Calculations on Cr<sub>3</sub>PtAu<sub>4</sub> (No. 10) with GGA-PBEsol yield a formation energy of 0.11 eV per atom.

When CoSi2 (Fm-3m) is measured, the formation enthalpy is -24.6 kcal/mol (298 K). Calculations on CoSi2 (I4/mcm) with LDA (remark: doubtful: it includes the strain energy of another functional's geometry) yield a formation energy of -0.48 eV per atom.

Calculations on Sn<sub>2</sub>CuO<sub>3</sub> (No. 59) with SCAN (remark: doubtful: it includes the strain energy of another functional's geometry) yield a formation energy of -1.10 eV per atom.

With r²SCAN, we obtain for Ag3Cd2AsO6 (C2/m) a formation energy of -0.92 eV per atom.

Calculations on CoCu<sub>5</sub>Ni<sub>2</sub> (No. 139) with SevenNet-l3i5 (machine-learned potential) yield a formation energy of 0.03 eV per atom.

With GGA-PBEsol, we obtain for Hf<sub>4</sub>Ru<sub>8</sub>SnGe<sub>3</sub> (No. 221) a formation energy of -0.65 eV per atom.

Calculations on HfZrMoO6 (Cm) with r²SCAN yield a formation energy of -3.18 eV per atom.

With AM05, we obtain for K<sub>2</sub>Pd (No. 191) a formation energy of 0.29 eV per atom.

With r²SCAN, we obtain for ZrGe<sub>3</sub> (No. 63) a formation energy of -0.37 eV per atom.

With r²SCAN, we obtain for Pb<sub>2</sub>SnMg<sub>2</sub>Se<sub>5</sub> (No. 107) a formation energy of -0.86 eV per atom.

Calculations on Pb<sub>5</sub>SnS<sub>5</sub>Te (No. 156) with BEEF-vdW yield a formation energy of -0.52 eV per atom.

With r²SCAN, we obtain for VFeAu<sub>4</sub> (No. 65) (remark: doubtful) a formation energy of -0.01 eV per atom.

Calculations on Ag<sub>2</sub>HgGeSe<sub>2</sub>Te<sub>2</sub> (No. 1) with r²SCAN (remark: doubtful: it includes the strain energy of another functional's geometry) yield a formation energy of -0.11 eV per atom.

Calculations on NbZrN<sub>2</sub> (No. 187) with RPA@r²SCAN yield a formation energy of -1.47 eV per atom.

With GGA-PBEsol, we obtain for Hg<sub>3</sub>ZnSe<sub>2</sub>Te<sub>2</sub> (No. 25) a formation energy of -0.24 eV per atom.

Calculations on HfCo<sub>6</sub>Ge<sub>6</sub> (No. 191) with GGA-PBEsol yield a formation energy of -0.39 eV per atom.